DFT results

Q: What does r2SCAN+rVV10 give for a-Ta0.52Nb0.41Ge0.07O2.465 (remark: a learned potential made the glass)?
A: The mass density (ρ) is 5.741 g/cm^3, the modulus of elasticity is 76.7 GPa, the mean number of nearest neighbours around a cation is 5.45, the bond length (mean) is 1.942 Å and the energy of formation ΔE_f is -2.85 eV/atom.

Task: estimate the r2SCAN+rVV10 result for a-La0.64Al0.24Hf0.06Zr0.06OxNy (N/(N+O) = 0.22) (remark: a learned potential made the glass).
Answer: mass density (ρ) 5.913 g/cm^3, modulus of elasticity 89.6 GPa, mean number of nearest neighbours around a cation 5.80, bond length (mean) 2.343 Å and energy of formation ΔE_f -3.09 eV/atom

Task: estimate the r2SCAN+rVV10 result for a-Hf0.72Nb0.28O2.14 (remark: a learned potential made the glass).
Answer: mass density (ρ) 7.919 g/cm^3, modulus of elasticity 132 GPa, mean number of nearest neighbours around a cation 6.32, bond length (mean) 2.074 Å and energy of formation ΔE_f -3.46 eV/atom

Task: estimate the r2SCAN+rVV10 result for a-In0.88W0.12O1.68 (remark: a learned potential made the glass).
Answer: mass density (ρ) 6.987 g/cm^3, modulus of elasticity 97.8 GPa, mean number of nearest neighbours around a cation 5.70, bond length (mean) 2.127 Å and energy of formation ΔE_f -1.87 eV/atom

Q: What does r2SCAN+rVV10 give for a-Hf0.82La0.13Si0.05O1.935 (remark: a learned potential made the glass)?
A: The mass density (ρ) is 8.504 g/cm^3, the modulus of elasticity is 127 GPa, the mean number of nearest neighbours around a cation is 6.26, the bond length (mean) is 2.142 Å and the energy of formation ΔE_f is -3.70 eV/atom.

Q: What does r2SCAN+rVV10 give for a-Ta0.45La0.37Hf0.18O2.04 (remark: a learned potential made the glass)?
A: The mass density (ρ) is 7.637 g/cm^3, the modulus of elasticity is 92.6 GPa, the mean number of nearest neighbours around a cation is 6.58, the bond length (mean) is 2.236 Å and the energy of formation ΔE_f is -3.47 eV/atom.

Task: estimate the r2SCAN+rVV10 result for a-Zn0.33Si0.3In0.29Hf0.08O1.525 (remark: a learned potential made the glass).
Answer: mass density (ρ) 5.316 g/cm^3, modulus of elasticity 86.6 GPa, mean number of nearest neighbours around a cation 4.76, bond length (mean) 1.970 Å and energy of formation ΔE_f -2.32 eV/atom

Q: What does r2SCAN give for B23Co71Mo6 metallic glass (remark: a learned potential made the glass)?
A: The mass density (ρ) is 8.432 g/cm^3, the average atomic coordination is 12.1, the bond length (mean) is 2.409 Å and the energy of formation ΔE_f is 0.0368 eV/atom.

Task: estimate the r2SCAN+rVV10 result for a-Y0.74Zr0.26O1.63 (remark: a learned potential made the glass).
Answer: mass density (ρ) 5.207 g/cm^3, modulus of elasticity 118 GPa, mean number of nearest neighbours around a cation 6.24, bond length (mean) 2.248 Å and energy of formation ΔE_f -3.79 eV/atom

Q: What does a learned potential give for a-Ga8Ge24Sb10Se44.7Te13.3?
A: The mass density (ρ) is 4.895 g/cm^3, the number density n is 33.70 atoms/nm³ and the average coordination number Z is 2.913.

Q: What does r2SCAN+rVV10 give for a-Hf0.83La0.17O1.915 (remark: a learned potential made the glass)?
A: The mass density (ρ) is 8.866 g/cm^3, the modulus of elasticity is 138 GPa, the mean number of nearest neighbours around a cation is 6.56, the bond length (mean) is 2.187 Å and the energy of formation ΔE_f is -3.75 eV/atom.

Q: What does r2SCAN+rVV10 give for a-Si0.94Zr0.06O2 (remark: a learned potential made the glass)?
A: The mass density (ρ) is 2.342 g/cm^3, the modulus of elasticity is 65.3 GPa, the mean number of nearest neighbours around a cation is 4.05, the bond length (mean) is 1.646 Å and the energy of formation ΔE_f is -3.00 eV/atom.